Computed values

| Crystal | System | Theory | Remark | Electronic energy of the second transition state relative to the separated reactants (Si-Si breaks) [kJ/mol] | Electronic energy of the third transition state relative to the separated reactants (Si-O forms) [kJ/mol] |
|---|---|---|---|---|---|
| aqueous cleavage of the Si-Si bond of SiF-Si under the dimer of a nine-atom cage cut from Si(100) and capped with H (a cluster model of silicon) by F⁻ | 3 extra explicit H2O, [etchant] = 1 M, associative pathway | ωB97M-V/SMD//B3LYP-D4 | this method missed its lab check; no saddle was found, so a constrained structure stands in for it | -9.1 | 0.2 |